r²SCAN run on cubic BaO3Pd (No. 221) finished: G = 68 GPa, modulus of elasticity = 175 GPa
r²SCAN run on orthorhombic Ag3Ca3Ga8 (No. 71) finished: G = 42 GPa, modulus of elasticity = 106 GPa
r²SCAN run on rhombohedral Cl2SSc2 (No. 166) finished: G = 11 GPa, modulus of elasticity = 29 GPa
r2SCAN+U run on tetragonal Ba2Cr2CsF11 (No. 139) finished: G = 17 GPa, modulus of elasticity = 45 GPa
r2SCAN+rVV10 run on LiBiTe2 (R-3m) finished: G = 21 GPa, modulus of elasticity = 52 GPa
r²SCAN run on Zr4Ni3As8 (P-4m2) finished: G = 64 GPa, modulus of elasticity = 166 GPa
r2SCAN+rVV10 run on tetragonal O5Sb5Sc9 (No. 85) finished: G = 48 GPa, modulus of elasticity = 123 GPa
GGA-PBEsol run on tetragonal Nb7Ti (No. 139) finished: G = 18 GPa, modulus of elasticity = 52 GPa
r2SCAN+rVV10 run on tetragonal In2ScZn (No. 123) finished: G = 51 GPa, modulus of elasticity = 125 GPa
r2SCAN+U run on rhombohedral FeMn2O6Ta (No. 146) finished: G = 76 GPa, modulus of elasticity = 200 GPa
r²SCAN run on rhombohedral Cd2GeO4 (No. 148) finished: G = 15 GPa, modulus of elasticity = 40 GPa
r2SCAN+rVV10 run on rhombohedral ordered Hf0.5Ti0.5N (No. 166) finished: G = 183 GPa, modulus of elasticity = 450 GPa
r2SCAN+rVV10 run on cubic Ge2Ni6Sc3 (No. 229) finished: G = 78 GPa, modulus of elasticity = 197 GPa
r²SCAN run on rhombohedral La4S2Se (No. 166) finished: G = 28 GPa, modulus of elasticity = 72 GPa
r2SCAN+U run on monoclinic O5W2 (No. 10) finished: G = 80 GPa, modulus of elasticity = 214 GPa
r²SCAN run on tetragonal AsFePd5 (No. 123) finished: G = 67 GPa, modulus of elasticity = 178 GPa